RPBE run on tungsten (Im-3m), in shear on (110) along [1-11], other stresses relaxed (remark: not checked against measurements) finished: engineering shear strain at peak shear stress = 17.5 %
DFT (PBEsol) run on zirconia (P42/nmc), tetragonal structure, in shear on (010) along [100], other stresses relaxed (remark: not checked against measurements; in r2SCAN an instability sets in before the peak) finished: engineering shear strain at peak shear stress = 19.8 %
DFT (r2SCAN) run on Au (Fm-3m), in shear on (110) along [1-10], other stresses relaxed (remark: not checked against measurements; so low a stress is rough, and there may be a later peak) finished: engineering shear strain at peak shear stress = 14 %
DFT (r2SCAN) run on tungsten disilicide (I4/mmm), C11b structure, in shear on (011) along [100], other stresses relaxed (remark: not checked against measurements; in r2SCAN an instability sets in before the peak) finished: engineering shear strain at peak shear stress = 17.5 %
RPBE run on aluminum (Fm-3m), in shear on (001) along [110], other stresses relaxed (remark: not checked against measurements; in r2SCAN an instability sets in before the peak) finished: engineering shear strain at peak shear stress = 21 %
DFT (r2SCAN) run on titanium nitride (Fm-3m), in shear on (110) along [1-10], other stresses relaxed (remark: not checked against measurements; in r2SCAN an instability sets in before the peak) finished: engineering shear strain at peak shear stress = 21 %
DFT (PBEsol) run on titanium (P63/mmc), in shear on (10-10) along [-12-10], other stresses relaxed (remark: not checked against measurements; in r2SCAN the structure is unstable, or nearly so, even before it's strained; sensitive to the electronic smearing; earlier instabilities weren't tested) finished: engineering shear strain at peak shear stress = 8.8 %
DFT (PBEsol) run on zirconium diboride (P6/mmm), AlB2-type structure, in shear on (0001) along [1-100], other stresses relaxed (remark: not checked against measurements; in r2SCAN an instability sets in before the peak) finished: engineering shear strain at peak shear stress = 28 %
DFT (r2SCAN) run on ruthenium (P63/mmc), in shear on (10-10) along [-12-10], other stresses relaxed (remark: not checked against measurements; in r2SCAN an instability sets in before the peak) finished: engineering shear strain at peak shear stress = 17.5 %
DFT (r2SCAN) run on niobium (Im-3m), in shear on (123) along [-1-11], other stresses relaxed (remark: not checked against measurements; the structure may change to another form before the highest stress) finished: engineering shear strain at peak shear stress = 21 %
RPBE run on CeO2 (Fm-3m), fluorite-type structure, in shear on (001) along [110], other stresses relaxed (remark: not checked against measurements; in r2SCAN an instability sets in before the peak) finished: engineering shear strain at peak shear stress = 24.5 %
DFT (PBEsol) run on aluminum nitride (P63mc), wurtzite structure, in shear on (0001) along [1-100], other stresses relaxed (remark: not checked against measurements) finished: engineering shear strain at peak shear stress = 28 %